First-principles data

1. Ga-As bond breaking by OH⁻(aq) in GaAs modeled as a GaCl$_2$(H$_2$O)-AsH$_2$ cluster, 3 more waters included explicitly, 1 mol dm⁻³ etchant, proceeds by hydrolysis: LC-ωPBE-D3(BJ)/SMD//B3LYP-D4 (remark: this method missed its lab check; the metal has fewer neighbors than in many solids, so may react far more easily than its film; the metal may hold too few waters; ωB97M-V's barriers on metals are below measured ones) Gibbs energy barrier at 25 °C (largest rise from the reactants or any minimum reached first) 110.7 kJ/mol, log10 of the Eyring rate per bond in s⁻¹ (25 °C, 1 mol/L of etchant) -6.6
2. Ir(111) slab with a p(2×2) array of O adatoms in threefold fcc positions (¼ monolayer), C atom (in C5H4N; bonded to H, N and C) of reacted pyridine (split into C5H4N (on Ir and O) and H (on Ir)), surface concentration Γ = 0.98 nm⁻²: r²SCAN on r²SCAN+rVV10 geometries (remark: other products may be lower) Bader charge of C (ground state) 0.39 e, Bader charge of C (with the core hole, counting its charge) -0.75 e, adsorbate's gain of Bader electrons with the core hole (which overstates the charge transfer) 0.64
3. gas-phase reaction InH3 + H2O → InH2(OH) + H2: transition-state theory on PBE0-D3(BJ) (remark: not checked against measurements; the barrier from the reactants' complex may be much higher) log10 of the rate per molecule in s⁻¹ under 100 Pa of the co-reactant (200 °C) -1.3, log10 of the rate per molecule in s⁻¹ under 100 Pa of the co-reactant (300 °C) -0.4, log10 of the rate per molecule in s⁻¹ under 100 Pa of the co-reactant (400 °C) 0.3
4. M-phase (P21/c) ZrO$_2$ (-101) film with 4 layers of metal ions and vacuum on both sides, no adsorbates: one-shot HSE06 on r²SCAN+rVV10 orbitals and geometries (remark: not checked against measurements; the film left that phase as it relaxed, and what it became depends on the search; the k-mesh can miss a band edge) ionisation energy (mean of both faces) 7.36 eV, electron affinity (mean of both faces) 1.91 eV, computed band gap (counting any surface states) 5.45 eV
5. neutral Se atom interacting with a neutral Nb atom in vacuum, lowest electronic state found, unrestricted calculation: scalar-relativistic r²SCAN expectation value of S² (0.3 Å apart) 0.75, expectation value of S² (0.35 Å apart) 0.75, expectation value of S² (0.4 Å apart) 0.75, expectation value of S² (0.45 Å apart) 3.75, expectation value of S² (0.5 Å apart) 0.75, expectation value of S² (0.6 Å apart) 0.75
6. MFM capacitor at V = 0 (film: Pca21 Hf$_{0.5}$Zr$_{0.5}$O$_2$ (001), both electrodes: Mo (110)), 8 cation planes thick, ordered alloy, bcc Mo strained to fit the film, abrupt single-domain model, polarization counted from cubic fluorite, with Ta in place of all the outermost cations and 1/2 O added for each outermost cation at its top interface, polarized away from the top interface: TASK on r²SCAN+rVV10 geometries (remark: not checked against measurements) shift of the top interface's electron barrier from the stoichiometric interface's 0.45 eV
7. α-cristobalite SiO$_2$ (101) with silanol number α$_{OH}$ = 4.9 nm⁻² (single silanols), Sn atom (in C6H18N3O3Sn; bonded to 3 N, and to O of the surface) of the adsorbed product of the step O-Sn(NMe2)3* + O3 → O-Sn(NMe2)2(NMeCH2-OOOH)* (earlier: Sn(NMe2)4 binds at O-H and loses NMe2 as HNMe2), surface concentration Γ = 0.61 nm⁻²: r²SCAN ΔSCF on r²SCAN+rVV10 geometries (remark: its lab check passed, but had no case like this; its calibration, in a metal, may not carry over; the product may have lower forms) core-level Sn 3d5/2 binding energy (from the vacuum level of the adsorbate-free surface, calibrated to one measured line) 492.81 eV
8. hydrogen-passivated Si$_{0.5}$Ge$_{0.5}$(100)-2×1 surface (one H on each dimer atom), surface Si atom (bonded to Si and 2 Ge, and to O of the adsorbate; 2.6 Å below the adsorbate-free surface's top heavy atom) beside reacted MoO2Cl2 (split into Cl2HMoO (with H from the slab, on Ge) and O (on Si)), surface concentration Γ = 0.82 nm⁻²: PBEsol ΔSCF on r²SCAN+rVV10 geometries (remark: its lab check passed, but had no case like this; one random arrangement of the alloy; other products may be lower) core-level Si 2p3/2 binding energy (from the vacuum level of the adsorbate-free surface, calibrated to one measured line) 104.80 eV, core-level Si 2p3/2 binding-energy shift (relative to the substrate's own line) 0.72 eV
9. clean rutile TiO$_2$(110) surface, N atom (in C6H18HfN3; bonded to 2 C and Hf; N-C 1.45 to 1.47 Å, N-Hf 2.07 Å) of the adsorbed product of the step Hf(NMe2)4 → Hf(NMe2)3* + NMe2*, surface concentration Γ = 0.87 nm⁻²: HSE06 ΔSCF on r²SCAN+rVV10 geometries (remark: not checked against measurements; the product may have lower forms) core-level N 1s binding-energy shift (relative to N bonded to 2 C and Hf in gaseous Hf(NMe2)4) 0.61 eV
10. the aqueous conversion of [Ce(C6H4O2)(H2O)7]⁺ (tricapped trigonal prismatic, doublet, ligand bound by 2 phenolic O) to [Ce(C6H4O2)(H2O)5]⁺ (capped trigonal prismatic, doublet, ligand bound by 2 phenolic O), balanced by liquid water; ligand, in any protonation state: catecholate: r²SCAN-D4/SMD//B3LYP-D4 with no outer waters (remark: not checked against measurements; Ce's f orbital was held fixed, which can move it by several kJ/mol) standard Gibbs energy change at 25 °C -8.4 kJ/mol
11. silicon, Zn at a substitutional site adjacent to B at a substitutional site (ZnSi–BSi), most stable geometry for each charge state: HSE06 (remark: the spin is unsure) transition level above valence band (0/-1) 0.24 eV, pressure coefficient of the transition level's height above the valence band (0/-1) -2 meV/GPa, pressure coefficient of the transition level's depth below the conduction band (0/-1) -15 meV/GPa
12. amorphous multicomponent oxide with In, Ga and Zn cations in a mole ratio of 1:2:1, O atom (bonded to 2 Ga and 1 Zn; 3.06 Å from the defect) at an O vacancy (charge 0; the missing O was bonded to 1 In, 1 Ga and 1 Zn; nearest metals Ga at 1.6 Å, Zn at 1.8 Å, In at 2.0 Å, Zn at 3.4 Å and Ga at 3.5 Å): HSE06 on r²SCAN geometries (remark: such values missed their lab check; a learned potential made the glass) quadrupole coupling C_Q of ¹⁷O 5.36 MHz
13. decomposition of surface-bound SiCl$_3$CH$_3$ to surface-bound CH$_3$ and SiCl$_3$ on silicon-terminated NiSi$_2$(111): rev-vdW-DF2 (remark: not checked against measurements) reaction energy (each species adsorbed separately) -0.78 eV
14. a single Au adatom at an A step (with a square microfacet) of Ni(111): RPBE distance to the nearest Ni atom (at the step's foot) 2.63 Å, Bader charge (at the step's foot) -0.33 e, magnitude of its Hirshfeld spin moment (at the step's foot) 0.02 μB
15. bare Ru(0001) slab, reaction [C2H5S]* + Hf(NMe2)4 → NMe2* + [C2H5S]Hf(NMe2)3 (Hf(NMe2)4 = tetrakis(dimethylamido)hafnium) at a full inhibitor layer of diethyl sulfide (bound by Et2S → C2H5S* + C2H5*; 2.5 per nm²), less one molecule per cell,, cell footprint 1.57 nm², gas pressure set to 10 Pa: transition-state theory on rev-vdW-DF2//r²SCAN+rVV10 (remark: not checked against measurements; no saddle was found; the products lie above the transition state; with estimated vibrations) log10 of the net rate per site in s⁻¹, ignoring competing reactions (150 °C) -12.1, log10 of the net rate per site in s⁻¹, ignoring competing reactions (250 °C) -9.2, log10 of the net rate per site in s⁻¹, ignoring competing reactions (350 °C) -7.2
16. CoSi2 in Fm-3m, fluorite-type structure, in tension along [100], other stresses relaxed: r2SCAN (remark: run without spin, though a magnetic state lies lower at the highest stress; past the first instability in r2SCAN) transverse strain (along [010], at 15% tensile strain) -4.9 %, transverse strain (along [010], at 17.5% tensile strain) -5.5 %, transverse strain (along [010], at 20% tensile strain) -6.1 %, transverse strain (along [010], at 22.5% tensile strain) -6.6 %, transverse strain (along [010], at 25% tensile strain) -7.0 %, transverse strain (along [010], at 27.5% tensile strain) -7.4 %